Simulation summary

LAK on r2SCAN geometries predicts that an O atom (bonded to 1 Ga and 3 Zn at 1.89 to 2.04 Å) in amorphous Ga-Zn-O with Ga:Zn = 1:2 (defect-free, quenched sample 3) (remark: such values missed their lab check; a learned potential made the glass) has a ¹⁷O quadrupole coupling constant (C_Q) of -2.44 MHz. r2SCAN meta-GGA predicts that an O atom (bonded to 2 Ga; 3.47 Å from the defect) at interstitial H (charge -1; as a hydroxyl; nearest metals Zn at 2.3 Å, Ga at 2.5 Å, Ga at 3.1 Å, Zn at 3.4 Å and Ga at 3.4 Å) in amorphous Ga-Zn-O with Ga:Zn = 2:1 (remark: such values missed their lab check; a learned potential made the glass; metals trap two of the electrons; the sign means little, as η is near 1) has a ¹⁷O quadrupole coupling constant (C_Q) of -5.07 MHz and an electric-field-gradient (EFG) asymmetry η of 0.93.